Simulation summary

With transition-state theory on rev-vdW-DF2//r²SCAN+rVV10, we obtain for the reaction MoOCl3* + H2 → MoHCl3(OH)* on disordered RuO2 layer on Ru(0001), with 3.8 OH per nm² (a model of ruthenium's native oxide), carrying the product of O-H* + MoOCl4 → O-MoOCl3* + HCl (1.57 nm² supercell, gas pressure 10 Pa) (remark: not checked against measurements; its electronic state is in doubt; one patch of a glass that a learned potential made; with estimated vibrations) a log10 of the forward rate constant from the adsorbed state (s⁻¹) at 250 °C of -0.5.
With transition-state theory on rev-vdW-DF2//r²SCAN+rVV10, we obtain for the reaction [C6H6N]* + CoCp2 → C5H5* + [C6H6N]Co(C5H5)* (CoCp2 = bis(cyclopentadienyl)cobalt) at a full inhibitor layer of aniline (bound by aniline → C6H6N* + ½ H2; 1.9 per nm²) on pristine Ru(0001) (1.57 nm² supercell, gas pressure 10 Pa) (remark: not checked against measurements; with estimated vibrations) a log10 of the forward rate constant from the adsorbed state (s⁻¹) at 250 °C of 6.5.
With transition-state theory on HSE06-D3(BJ)//r²SCAN+rVV10, we obtain for the reaction O-[C3H9Si]* + Cu(hfac)2 → O-Cu(hfac)* + [C3H9Si]hfac (Cu(hfac)2 = bis(hexafluoroacetylacetonato)copper) at a full inhibitor layer of (dimethylamino)trimethylsilane (bound by SiMe3(NMe2) + H* → SiC3H9* + C2H7N; 2.8 per nm²), less one molecule per cell, on amorphous SiO₂ with 4.1 OH/nm² (1.45 nm² supercell, gas pressure 10 Pa) (remark: not checked against measurements; from a constrained structure, not a true saddle; one patch of a glass that a learned potential made; the slab has a lower form; with estimated vibrations) a log10 of the forward rate constant from the adsorbed state (s⁻¹) at 250 °C of -10.8.
Calculations on the reaction Ru(C6H6)(chd) → Ru(chd)* + C6H6* (Ru(C6H6)(chd) = (benzene)(1,3-cyclohexadiene)ruthenium) on pristine Cu(111) (0.88 nm² supercell, gas pressure 10 Pa) with transition-state theory on rev-vdW-DF2//r²SCAN+rVV10 (remark: this method missed its lab check on sticking probabilities; from a constrained structure, not a true saddle; with estimated vibrations) yield a log10 of the forward rate constant from the adsorbed state (s⁻¹) at 250 °C of -3.5.
With transition-state theory on ωB97M-V//r²SCAN+rVV10, we obtain for the reaction Mo(NtBu)2(NMe2)* + H2 → MoH(NtBu)(NHtBu)(NMe2)* on amorphous Ta₂O₅ (4.7 OH per nm²) with Mo(NtBu)2(NMe2)2 chemisorbed at a surface O-H site as O-Mo(NtBu)2(NMe2)* after loss of one dimethylamine molecule (1.27 nm² supercell, gas pressure 10 Pa) (remark: not checked against measurements; one patch of a glass that a learned potential made; the reference surface relaxed to a lower form; the slab has a lower form; with estimated vibrations) a log10 of the forward rate constant from the adsorbed state (s⁻¹) at 250 °C of -5.3.
With transition-state theory on rev-vdW-DF2//r²SCAN+rVV10, we obtain for the reaction F* + Hf(MeCp)2Me(OMe) → Me* + Hf(MeCp)2F(OMe) (Hf(MeCp)2Me(OMe) = methoxo(methyl)bis(methylcyclopentadienyl)hafnium) on amorphous HfO₂ surface with 6.7 F atoms per nm² (1.19 nm² supercell, gas pressure 10 Pa) (remark: this method missed its lab check on sticking probabilities; a lower path may exist; one patch of a glass that a learned potential made; the slab has a lower form; with estimated vibrations) a log10 of the forward rate constant from the adsorbed state (s⁻¹) at 250 °C of -0.1.
With transition-state theory on rev-vdW-DF2//r²SCAN+rVV10, we obtain for the reaction [C6H6N]* + Ru(tmm)(CO)3 → [C6H6N]Ru(tmm)(CO)2* + CO (Ru(tmm)(CO)3 = tricarbonyl(trimethylenemethane)ruthenium) at a full inhibitor layer of aniline (bound by aniline + OH* → C6H6N* + H2O; 4.3 per nm²) on amorphous InGaZnO₄ with 6.9 OH/nm² (1.16 nm² supercell, gas pressure 10 Pa) (remark: not checked against measurements; from a constrained structure, not a true saddle; one patch of a glass that a learned potential made; the slab has a lower form; with estimated vibrations) a log10 of the forward rate constant from the adsorbed state (s⁻¹) at 250 °C of -25.3.
With transition-state theory on rev-vdW-DF2//r²SCAN+rVV10, we obtain for the reaction Ru(CO)3(chd·H)* + H2 → Ru(CO)2(chd·H)(H2)* + CO on amorphous TiO2 with 4.1 OH per nm², carrying the product of O-H* + Ru(chd)(CO)3 → O-Ru(CO)3(chd·H)* (1.46 nm² cell, gas at 10 Pa) (remark: not checked against measurements; a lower path may exist; one patch of a glass that a learned potential made; the ligand could probably leave far faster unaided; with estimated vibrations) a log10 of the forward rate constant from the adsorbed state (s⁻¹) at 250 °C of -2.3.
With transition-state theory on rev-vdW-DF2//r²SCAN+rVV10, we obtain for the reaction MoCl5 → MoCl4* + Cl* at a full inhibitor layer of aniline (bound by aniline → C6H6N* + H*; 4.5 per nm²) on clean C54-TiSi₂(001) surface (1.57 nm² supercell, gas pressure 10 Pa) (remark: not checked against measurements; from a constrained structure, not a true saddle; its electronic state is in doubt; other bonds change too; the adsorbed precursor is ionized, so this holds only at about one per cell; the inhibitors move aside, over an unknown barrier; the slab has a lower form; the top may be a constrained point on the way into the layer; with estimated vibrations) a log10 of the forward rate constant from the adsorbed state (s⁻¹) at 400 °C of -8.1.
With transition-state theory on HSE06-D3(BJ)//r²SCAN+rVV10, we obtain for the reaction Ru(CO)3(dmbd·H)* + H2 → RuH(CO)3(dmbd·H)* + H* (with that H on an atom that held the fragment) on amorphous WO3 with 4.1 OH per nm² (a model of tungsten's native oxide), carrying the product of O-H* + Ru(dmbd)(CO)3 → O-Ru(CO)3(dmbd·H)* (1.46 nm² supercell, gas pressure 10 Pa) (remark: not checked against measurements; an unconfirmed saddle; one patch of a glass that a learned potential made; with estimated vibrations) a log10 of the forward rate constant from the adsorbed state (s⁻¹) at 250 °C of 0.7.
With transition-state theory on optB88-vdW//r²SCAN+rVV10, we obtain for the reaction [C4H9S]* + Ru(EtCp)2 → EtCp* + [C4H9S]Ru(EtCp) (Ru(EtCp)2 = bis(ethylcyclopentadienyl)ruthenium) at a full inhibitor layer of butanethiol (bound by BuSH + NH2* → C4H9S* + NH3; 3.4 per nm²) on 2×1 reconstruction of Si(100) with one NH₂ and one H coadsorbed on each dimer and NH₂ at the same end of every dimer in a row (1.18 nm² supercell, gas pressure 10 Pa) (remark: not checked against measurements; from a constrained structure, not a true saddle; with estimated vibrations) a log10 of the forward rate constant from the adsorbed state (s⁻¹) at 250 °C of -35.7.
With transition-state theory on rev-vdW-DF2//r²SCAN+rVV10, we obtain for the reaction [C2H5O]* + HfCl4 → Cl* + [C2H5O]HfCl3 at a full inhibitor layer of ethanol (bound by EtOH → C2H5O* + ½ H2; 7.8 per nm²) on distorted cubic TaN(100), bare (1.54 nm² supercell, gas pressure 10 Pa) (remark: not checked against measurements; a structure isn't fully relaxed; from a constrained structure, not a true saddle; its electronic state is in doubt; the ideal slab's distortion is peculiar to this cell; with estimated vibrations) a log10 of the forward rate constant from the adsorbed state (s⁻¹) at 250 °C of -36.4.
Calculations on the reaction N-[C6H12BO2]* + Ru(EtCp)2 → N-Ru(EtCp)* + [C6H12BO2]EtCp (Ru(EtCp)2 = bis(ethylcyclopentadienyl)ruthenium) at a full inhibitor layer of pinacolborane (bound by HBpin + H* → BC6H12O2* + H2; 1.7 per nm²) on non-crystalline Si₃N₄ with 4.3 surface NH₂ and 4.3 surface NH per square nanometer (1.16 nm² supercell, gas pressure 10 Pa) with transition-state theory on ωB97M-V//r²SCAN+rVV10 (remark: not checked against measurements; from a constrained structure, not a true saddle; its edge-sharing tetrahedra may be unusually reactive; one patch of a glass that a learned potential made; the slab has a lower form; with estimated vibrations) yield a log10 of the forward rate constant from the adsorbed state (s⁻¹) at 250 °C of -46.6.
Calculations on the reaction [C5H4N]H* + HfCl4 → [C5H4N]HfCl3* + HCl at a full inhibitor layer of pyridine (bound by pyridine → C5H4N* + H*; 2.0 per nm²) on amorphous MoO₃ slab with a surface OH density of 4.1 per nm², modeling the native oxide on molybdenum (1.46 nm² supercell, gas pressure 10 Pa) with transition-state theory on optB88-vdW//r²SCAN+rVV10 (remark: not checked against measurements; from a constrained structure, not a true saddle; its electronic state is in doubt; one patch of a glass that a learned potential made; with estimated vibrations) yield a log10 of the forward rate constant from the adsorbed state (s⁻¹) at 250 °C of -6.1.
Calculations on the reaction MoF6 → MoF5* + F* at a full inhibitor layer of butanal (bound by butanal → C4H7O* + ½ H2; 5.9 per nm²), less one molecule per cell, on bare Mo(110) (1.54 nm² cell, gas at 10 Pa) with transition-state theory on rev-vdW-DF2//r²SCAN+rVV10 (remark: not checked against measurements; from a constrained structure, not a true saddle; other bonds change too; the adsorbed precursor is ionized, so this holds only at about one per cell; the inhibitors move aside, over an unknown barrier; the top may be a constrained point on the way into the layer; with estimated vibrations) yield a log10 of the forward rate constant from the adsorbed state (s⁻¹) at 400 °C of 7.0.
With transition-state theory on rev-vdW-DF2//r²SCAN+rVV10, we obtain for the reaction Hf(NMe2)4 → Hf(NMe2)3* + NMe2* (Hf(NMe2)4 = tetrakis(dimethylamido)hafnium) at a full inhibitor layer of tris(dimethylamino)(methyl)silane (bound by SiMe(NMe2)3 → SiC5H15N2* + C2H6N*; 1.3 per nm²) on pristine W(110) (1.48 nm² supercell, gas pressure 10 Pa) (remark: not checked against measurements; the inhibitors move aside, over an unknown barrier; with estimated vibrations) a log10 of the forward rate constant from the adsorbed state (s⁻¹) at 250 °C of -19.2.
With transition-state theory on HSE06-D3(BJ)//r²SCAN+rVV10, we obtain for the reaction MoOCl3* + H2 → MoHCl3(OH)* on hydroxylated m-ZrO₂(-111) with 4.5 nm⁻² bridging OH, after O-H* + MoOCl₄ → O-MoOCl₃* + HCl (1.33 nm² supercell, gas pressure 10 Pa) (remark: not checked against measurements; with estimated vibrations) a log10 of the forward rate constant from the adsorbed state (s⁻¹) at 250 °C of -6.5.
With transition-state theory on optB88-vdW//r²SCAN+rVV10, we obtain for the reaction O-[C4H11Si]* + MoO2Cl2 → O-MoOCl2(O[C4H11Si])* at a full inhibitor layer of butylsilane (bound by SiH3(nBu) + H* → SiC4H11* + H2; 2.7 per nm²) on amorphous Al₂O₃ with 7.2 OH/nm² (1.11 nm² supercell, gas pressure 10 Pa) (remark: not checked against measurements; from a constrained structure, not a true saddle; one patch of a glass that a learned potential made; the slab has a lower form; with estimated vibrations) a log10 of the forward rate constant from the adsorbed state (s⁻¹) at 400 °C of 6.4.
With transition-state theory on rev-vdW-DF2//r²SCAN+rVV10, we obtain for the reaction ZnEt2 → ZnEt* + Et* (ZnEt2 = diethylzinc) at a full inhibitor layer of butanethiol (bound by BuSH → C4H9S* + ½ H2; 5.6 per nm²), less one molecule per cell, on clean TiN (100) facet (1.78 nm² supercell, gas pressure 10 Pa) (remark: not checked against measurements; from a constrained structure, not a true saddle; other bonds change too; the inhibitors move aside, over an unknown barrier; the reference layer relaxed to a lower form; the top may be a constrained point on the way into the layer; with estimated vibrations) a log10 of the forward rate constant from the adsorbed state (s⁻¹) at 250 °C of 2.7.
Calculations on the reaction Si-H* + Ru(dmbd)(CO)3 → Si-Ru(CO)3(dmbd·H)* (Ru(dmbd)(CO)3 = tricarbonyl(2,3-dimethylbutadiene)ruthenium) on Si0.5Ge0.5(100)-(2×1), with one H on each dimer atom (1.22 nm² cell, gas at 10 Pa) with transition-state theory on ωB97M-V//r²SCAN+rVV10 (remark: r2SCAN+rVV10 missed its lab check on sticking probabilities; one random arrangement of the alloy; the saddle may be that of another motion; with estimated vibrations) yield a log10 of the forward rate constant from the adsorbed state (s⁻¹) at 250 °C of -2.3.
Calculations on the reaction Ge-H* + PH2(tBu) → Ge-tBu* + PH3 (PH2(tBu) = (tert-butyl)phosphine) on H-passivated Ge(100)-2×1 with each dimer atom bonded to one H (1.28 nm² supercell, gas pressure 10 Pa) with transition-state theory on ωB97M-V//r²SCAN+rVV10 (remark: r2SCAN+rVV10 missed its lab check on sticking probabilities; from a constrained structure, not a true saddle; with estimated vibrations) yield a log10 of the forward rate constant from the adsorbed state (s⁻¹) at 250 °C of -12.9.